With ωB97M-V//ωB97X-D3(BJ), we obtain for gaseous CuCl(NMe3) (name: chloro(trimethylamine)copper) a Cu 3d character of the orbital vacated on vertical ionization of 64 %, a Cu 4s character of the orbital vacated on vertical ionization of 19 %, a Cl 3p character of the orbital vacated on vertical ionization of 8 %, a N 2p character of the orbital vacated on vertical ionization of 5 % and a root-mean-square (RMS) radius of the orbital from which the electron is removed in vertical ionization of 1.3 Å.